formula	symmetry	system	method	result
SnZn2Ti(001) surface	P4/mmm	-	r2SCAN meta-GGA	surface energy σ 1.2 J/m2
Al4SiO8	C2/m	-	r2SCAN meta-GGA	magnetic moment 0.0 μ_B/atom
Ga2Co3(110) surface	P4/mmm	-	r2SCAN meta-GGA	surface energy σ 1.6 J/m2
CuPd3Ca2(01-15) surface	R-3m	-	r2SCAN meta-GGA	surface energy σ 1.2 J/m2
anticotunnite sodium monosulfide	-	-	r²SCAN+rVV10	shear elastic modulus 16 GPa; modulus of elasticity in tension 41 GPa
Li2SnCl6	P-31m	-	AFQMC on cohesion (against r²SCAN+rVV10)	cohesive energy correction ΔE_coh from AFQMC -0.02 eV per atom
Co8Mn	I4/mmm	-	r2SCAN meta-GGA	enthalpy of formation 0.0 eV per atom
Al3K4Si3O12Cl sodalite	-	ion: K, by: vacancy, directions: 1	a learned potential (on structures that it relaxed and DFT didn't)	MLIP migration energy for vacancy-mediated K diffusion along the most favorable pathway 0.79 eV
PtCu2Y2Ba3O10	C2/m	-	HSE06 hybrid DFT	calculated electronic band gap 3.5 eV
Fe5Mn2	P-1	-	r2SCAN meta-GGA	bulk elastic modulus 122 GPa
Mn2Ti3O8	R-3m	-	HSE06 hybrid DFT	highest magnetic moment on any atom 4.02 μB; J_s 0.00 T; energy gain of the FM state over the most stable alternative spin configuration -11 meV per magnetic atom
ZnNaAs	P4/nmm	-	r²SCAN+rVV10	cell volume per atom 20 Å^3/atom
Pd5Se8	F-43m	-	r2SCAN meta-GGA	cell volume per atom 22 Å^3/atom
cadmoselite (cadmium(II) selenide)	-	-	HSE06+D3	magnetic moment 0.0 μ_B/atom
Mn5As4	Cmc21	-	r2SCAN meta-GGA	highest magnetic moment on any atom 3.99 μB; J_s 0.28 T; magnitude of the spin polarization at the Fermi level 7 %; energy gain of the FM state over the most stable alternative spin configuration -107 meV per magnetic atom
FeRu2Si	Fm-3m	-	r2SCAN meta-GGA	enthalpy of formation -0.5 eV per atom